Crystal; System; Method; Remark; ²⁹Si HFC A_xx (principal value of smallest magnitude) [MHz]; ²⁹Si hyperfine parameter A_2 (principal values ordered by magnitude) [MHz]; Largest-magnitude principal value of the ²⁹Si hyperfine tensor [MHz]
diamond cubic Si; defect pair of substitutional In and substitutional C, charge 0, spin 1/2, about Cs symmetry, nucleus: Si with 4 Si at 2.36 Å, 3.78 Å from the atom with the most spin, mean of 2 alike, the higher in isotropic coupling's size of 2 such; DFT-HSE06; "the cell is far too small for this state; the isotropic part lacks core polarization"; 0.17; -0.25; -11.6